Compound	Space group	System	Method	Result	experiment
cobalt aluminum silicide (Co$_{2}$AlSi$_{2}$)	P3m1	(0001)-oriented surface, no spin	r2SCAN	surface energy 1.89 J/m²	-
HfW2Re	Fm-3m	-	r2SCAN	root-mean-square Fermi velocity 8.81 10⁵ m/s	-
lithium perrhenate	I4$_{1}$/a	-	r²SCANh	theoretical least direct gap 5.05 eV; density 5.57 g/cm³; energy above competing phases 72 meV/atom	LiReO4 (P-1): density 4.81 g/cm³
AuSbTe	C2/m	-	HSE06	theoretical band gap 0.00 eV	-